formula & symmetry & theory & result & measured \\
\hline
Bi2O3 & Pbcn & PBEsol & density 8.99 g/cm³ & Bi2O3 (phase not stated): density 9.044 g/cm³ (from fused basic nitrate) \\
Au$_3$Tl$_2$Te$_2$ & Pmmn, No. 59 & r2SCAN+rVV10 & density 10.81 g/cm³; cohesive energy 3.17 eV/atom; states at Fermi level 0.236 per eV per atom & - \\
tantalum diselenide & P6$_3$22, No. 182 & PBE & density 7.79 g/cm³; energy above competing phases 214 meV/atom; cohesive energy 5.07 eV/atom; states at Fermi level 0.43 per eV per atom & TaSe2 (α): density 8.6 g/cm³ \\
Ca$_3$Ni$_4$Ga$_4$ & I$\bar{4}$3m, No. 217 & r2SCAN+rVV10 & density 5.41 g/cm³; energy above competing phases -34 meV/atom; cohesive energy 3.99 eV/atom; states at Fermi level 0.40 per eV per atom & - \\
Mo$_4$CoSiB$_2$ & I4/mcm, No. 140 & r2SCAN & density 8.56 g/cm³; cohesive energy 5.89 eV/atom; states at Fermi level 0.669 per eV per atom & - \\
K$_2$C$_3$O$_7$ & C2, No. 5 & r2SCAN & density 2.02 g/cm³; energy above competing phases 44 meV/atom; cohesive energy 5.30 eV/atom & - \\
Ta$_2$MoN & P6$_3$/mmc, No. 194 & PBE & density 13.64 g/cm³; energy above competing phases 261 meV/atom; cohesive energy 7.39 eV/atom; states at Fermi level 0.81 per eV per atom & - \\
Rb$_7$Mn$_8$F$_{23}$ & Amm2, No. 38 & r2SCAN+U & density 4.04 g/cm³; energy above competing phases 39 meV/atom & - \\
NaCoN & P4/nmm & r2SCAN & density 3.51 g/cm³; cohesive energy 3.47 eV/atom; states at Fermi level 0.52 per eV per atom & - \\
NaSrSb & F$\bar{4}$3m, No. 216 & r2SCAN & density 3.47 g/cm³; energy above competing phases 51 meV/atom; cohesive energy 2.79 eV/atom & - \\
BaBeSiO$_4$ & P2$_1$3, No. 198 & r2SCAN & density 4.14 g/cm³; energy above competing phases 12 meV/atom; cohesive energy 6.30 eV/atom & - \\
CuMo$_{2}$S$_{6}$Ta & P6$_{3}$/mcm & PBE & density 6.01 g/cm³; energy above competing phases 38 meV/atom; cohesive energy 5.10 eV/atom & - \\